{"compound": "gaseous C2F5Br", "system": "name: bromopentafluoroethane", "method": "G0W0@ωB97X-D3(BJ)//ωB97X-D3(BJ)", "remark": "not checked against measurements", "binding energy of the occupied level numbered 9 from the HOMO, degenerate sets counted once [eV]": 20.2, "binding energy of the occupied level numbered 10 from the HOMO, degenerate sets counted once [eV]": 21.3, "binding energy of the occupied level numbered 11 from the HOMO, degenerate sets counted once [eV]": 21.5, "binding energy of the occupied level numbered 12 from the HOMO, degenerate sets counted once [eV]": 23.2, "binding energy of the occupied level numbered 13 from the HOMO, degenerate sets counted once [eV]": 25.2, "binding energy of the occupied level numbered 14 from the HOMO, degenerate sets counted once [eV]": 27.1}
{"compound": "gaseous imidazole", "method": "G0W0@ωB97X-D3(BJ)//ωB97X-D3(BJ)", "remark": "not checked against measurements", "binding energy of the occupied level numbered 9 from the HOMO, degenerate sets counted once [eV]": 20.3, "binding energy of the occupied level numbered 10 from the HOMO, degenerate sets counted once [eV]": 23.9, "binding energy of the occupied level numbered 11 from the HOMO, degenerate sets counted once [eV]": 27.2, "binding energy of the occupied level numbered 12 from the HOMO, degenerate sets counted once [eV]": 31.1}
{"compound": "gaseous Si(SH)4", "system": "name: tetrakis(sulfanyl)silane", "method": "G0W0@ωB97X-D3(BJ)//ωB97X-D3(BJ)", "remark": "not checked against measurements", "binding energy of the occupied level numbered 9 from the HOMO, degenerate sets counted once [eV]": 22.6, "binding energy of the occupied level numbered 10 from the HOMO, degenerate sets counted once [eV]": 24.1}